- α-cristobalite SiO$_{2}$(101) surface with 4.9 single silanol groups per nm², surface O atom (bonded to H and Si, and to Al of the adsorbate; 0.1 Å above the adsorbate-free surface's top heavy atom) beside intact adsorbed AlMe3, adsorbed at an areal density of 0.61/nm²: r2SCAN on r2SCAN+rVV10 geometries Bader charge on O in the ground state -1.56 e, O Bader charge (core-hole state, incl. hole charge) -1.05 e